Calculations on a copper dopant on a titanium site in rutile (titanium dioxide) (charge +2, spin 5/2, about C1 symmetry, nucleus: Cu with 6 O at 1.95 to 1.97 Å, part of the defect and with the most spin) with PBEsol on HSE06 geometries (remark: transition-metal guests' couplings missed their lab check; a lower, rearranged state exists; not a gapped ground state in this method; much of the isotropic part may be the PAW potential's error; the orbital term is left out, and may be large) yield a copper-63 isotropic hyperfine parameter of -91.1 MHz.

With PBEsol on HSE06 geometries, we obtain for a copper dopant on a silicon site in alpha-quartz silica (space group #154) (charge -1, spin 1, about C2 symmetry, nucleus: Cu with 4 O at 1.81 to 1.82 Å, part of the defect and with the most spin) (remark: transition-metal guests' couplings missed their lab check; much of the isotropic part may be the PAW potential's error; the orbital term is left out, and may be large) a copper-63 isotropic hyperfine parameter of -147 MHz.

With DD-PBE0 on HSE06 geometries, we obtain for a copper dopant on a hafnium site in HZO (HfZrO4) (space group #7) (polar orthorhombic phase, Hf and Zr in alternate (001) planes, charge 0, spin 3/2, about C1 symmetry, nucleus: Cu with 6 O at 1.96 to 2.17 Å, part of the defect and with the most spin) (remark: transition-metal guests' couplings missed their lab check; a lower, rearranged state exists; much of the isotropic part may be the PAW potential's error; the orbital term is left out, and may be large) a copper-63 isotropic hyperfine parameter of -198 MHz.

Calculations on copper in an interstitial position in α-aluminum oxide (space group #167) (charge 0, spin 1/2, about C1 symmetry, nucleus: Cu with 6 O at 2.01 to 2.35 Å and 2 Al at 2.12 to 2.28 Å, part of the defect, 2.12 Å from the atom with the most spin) with DD-PBE0 on HSE06 geometries (remark: transition-metal guests' couplings missed their lab check; this charge is never the stable one) yield a copper-63 isotropic hyperfine parameter of 2681 MHz and a ⁶³Cu anisotropic hyperfine constant b (A∥ = a + 2b) of 72.7 MHz.

With r2SCAN on HSE06 geometries, we obtain for a pair made of a copper dopant on a zinc site and hydrogen in an interstitial position in zinc oxide (ZnO) (charge +1, spin 1/2, about Cs symmetry, nucleus: Cu with 3 O at 1.84 to 1.90 Å and 1 H at 1.99 Å, part of the defect and with the most spin) (remark: transition-metal guests' couplings missed their lab check; much of the isotropic part may be the PAW potential's error; the orbital term is left out, and may be large) a copper-63 isotropic hyperfine parameter of -190 MHz.

Calculations on a pair made of a zinc substitutional and copper in an interstitial position in silicon (Si) (charge 0, spin 1/2, about Cs symmetry, nucleus: Cu with 1 Zn at 2.32 Å and 7 Si at 2.52 to 2.89 Å, part of the defect, 2.53 Å from the atom with the most spin) with r2SCAN on HSE06 geometries (remark: transition-metal guests' couplings missed their lab check; much of the isotropic part may be the PAW potential's error; the orbital term is left out, and may be large) yield a copper-63 isotropic hyperfine parameter of -74.2 MHz.

Calculations on a copper dopant on a silicon site in sinoite (disilicon dinitride oxide) (charge +1, spin 2, about C1 symmetry, nucleus: Cu with 1 O at 1.78 Å and 3 N at 1.85 to 1.97 Å, part of the defect and with the most spin) with PBEsol on HSE06 geometries (remark: transition-metal guests' couplings missed their lab check; much of the isotropic part may be the PAW potential's error; the orbital term is left out, and may be large) yield a copper-63 isotropic hyperfine parameter of -96.5 MHz.

Calculations on Cu on Ga's site in wurtzite GaN (space group P63mc) (charge -1, spin 1/2, about Cs symmetry, nucleus: Cu with 4 N at 1.96 to 2.05 Å, part of the defect and with the most spin) with HSE06 (remark: transition-metal guests' couplings missed their lab check; much of the isotropic part may be the PAW potential's error; the orbital term is left out, and may be large) yield a copper-63 isotropic hyperfine parameter of -201 MHz.

Calculations on a copper dopant on a zirconium site in m-zirconium dioxide (charge 0, spin 1/2, about C1 symmetry, nucleus: Cu with 4 O at 1.81 to 1.89 Å, part of the defect, 3.07 Å from the atom with the most spin) with DD-PBE0 on HSE06 geometries (remark: transition-metal guests' couplings missed their lab check) yield a copper-63 isotropic hyperfine parameter of -4.81 MHz and a ⁶³Cu anisotropic hyperfine constant b (A∥ = a + 2b) of 2.23 MHz.